Ga6AlP2As5 (space group Cm), Si substituting for Ga (site 6 of 6), 1 in 12 by PET-OMAD-S (machine-learned potential) → ΔE_sub 0.59 eV
double perovskite Sr2AlTaO6, Au substituting for Ta (Au_Ta), 1 in every 4 substituted by DFT (r2SCAN) → ΔE_sub 12.50 eV
La6BiO12 (space group #148), Cl substituting for O (Cl_O) (next to 1 Bi), 1 in every 24 substituted by hybrid DFT (HSE06) (remark: doubtful: the cell isn't fully relaxed) → ΔE_sub -1.25 eV
Sc3ZrSn2N2 (space group #156), Nb substituting for Zr (Nb_Zr), 1 in every 4 substituted by DFT (r2SCAN) → ΔE_sub 1.11 eV
B2 VRu (space group #221), Ni substituting for vanadium (Ni_V), 1 in every 16 substituted by DFT (r2SCAN) → ΔE_sub -0.35 eV
BeCd2O3 (space group Cmc21), Zn substituting for Cd, 1 in 16 by r2SCAN+SOC (remark: doubtful: it includes the strain energy of another functional's geometry) → ΔE_sub -0.70 eV
PtCu6 (space group #166), Au substituting for Pt (Au_Pt), 1 in every 4 substituted by DFT (r2SCAN) → ΔE_sub 0.54 eV
CaZrCu2 (space group #123), Ta substituting for Zr (Ta_Zr), 1 in every 8 substituted by hybrid DFT (HSE06) (remark: doubtful: it includes the strain energy of another functional's geometry) → ΔE_sub 1.05 eV